Calculated properties

Within r²SCAN, hydrogen interstitial (H_i) in amorphous In-Al oxide with In:Al = 2:1 (charge state -1, H bonded to In (1.74 Å), closest O 2.25 Å away from H) (remark: a learned potential made the glass; this method's wavenumbers just missed their lab check) is found to have a highest harmonic vibrational frequency of H of 1689 cm-1 and a Bader charge on H of -0.36 e.

Within r²SCAN-D4/SMD//B3LYP-D4 with no outer waters, the aqueous conversion of [Fe(C5H11NO2S)(OH)(H2O)4]²⁺ (octahedral, sextet, ligand bound by 1 carboxyl O, protonated at amine N) to [Fe(C5H11NO2S)(OH)(H2O)3]²⁺ (octahedral, sextet, ligand bound by 1 carboxyl O and 1 thioether S, protonated at amine N) (balanced by liquid water; ligand, in any protonation state: L-methioninate) (remark: not checked against measurements) is found to have a standard ΔG at 25 °C of -5.6 kJ/mol.

An O atom (bonded to 1 In and 2 Ga; 3.33 Å from the defect) at an O vacancy with one H 2.7 Å away (charge -1; as H on metal; the missing O was bonded to 2 In and 1 Zn; the metals nearest to the vacant site are Zn at 1.7 Å, In at 1.7 Å, In at 2.3 Å, Zn at 3.2 Å and In at 3.3 Å) in a-InGaZnO4 at a low density of 5.53 g/cm³ was studied in r²SCAN (remark: not checked against measurements; a learned potential made the glass; metals trap two of the electrons, and in HSE06 such forms are almost never as stable as charge +1; without the cell's charged background, about 0.2 eV higher per unit of positive charge; with the core hole its sign may differ), where its initial-state oxygen 1s core-electron binding energy minus its mean value in the film without defects equals 0.04 eV and its O 1s binding energy shift without final-state effects, relative to the same atom in the absence of the defect equals -0.47 eV.

The etch step (*O)SiF3 + Cl(g) → *O• + SiClF3(g) (Cl• breaking the last Si-O back bond, from the Si side; once the site has reacted with 1 HF) on amorphous SiO2 surface with an F coverage of 4.1 nm⁻² (Si site with initial d(Si–F) = 1.56, 1.56, 1.57 Å and d(Si–O) = 1.60 Å, 1.45 nm² supercell) was studied in r²SCAN+rVV10 (remark: one patch of a glass that a learned potential made; one site of one small amorphous model; the surface is metastable, as it has a lower form), where its Bader charge of the reacting O at the TS equals -1.10 e, its Bader charge of the reacting Si at the TS equals 3.33 e and its Bader charge of the reacting Cl at the TS equals -0.51 e.